La_Ru in an amorphous Al$_2$O$_3$ stack between Ru(0001) electrodes (in the interfacial atomic layer of the electrode at interface 1, 1 O and 9 Ru nearest neighbours, areal density 10.5×10¹³ cm⁻²) was studied in DFT-r2SCAN (remark: one site in one model; not checked against measurements), where its energy to form the defect with electrons exchanged at the electrode Fermi level and atoms with dhcp lanthanum and hcp ruthenium equals -0.79 eV.